- tetragonal HgIn₄P₄S [I4̄], temperature: 900, bands: hse06, carriers: holes, doping: 19: derived from AMSET without the carriers' screening of phonons (r²SCAN's bands fitted to HSE06's, with spin-orbit coupling), and from the phonons' Boltzmann equation (r²SCAN) peak figure of merit with holes at 900 K for the lattice scaled from 300 K 1.217
- MnSc2O4 [Fd-3m]: HSE06 net magnetic moment 0.00 μB per atom
- tetragonal Ca₄NZn₂ [I4₁/amd]: r²SCAN shear modulus 26 GPa, Young's modulus 65 GPa
- monoclinic Cd₃In₂S₆ [Cm], (010) surface: r²SCAN+rVV10 surface energy 0.65 J/m²
- Sc4SbS2 [Cmcm]: r²SCAN+rVV10 ratio of the second-greatest to the greatest of the three principal plasma energies 0.84, share of sunlight that a flat surface absorbs 49 %, transmittance of daylight through a film 200 nm thick 0.00 %, plasmonic quality −ε1/ε2 at 555 nm 0.11, reflectance at 555 nm 45 %, contrast of the reflectance between polarisations at 555 nm 8 points
- MgTiF6 [Fm-3m]: PBE0 net magnetic moment 0.00 μB per atom
- orthorhombic ClGeH₃ [Cmc2₁], (101) surface: r²SCAN+rVV10 surface energy 0.19 J/m²
- orthorhombic Nb₂Pd₃Se₈ [Pbam]: r²SCAN+rVV10 formation energy -0.71 eV per atom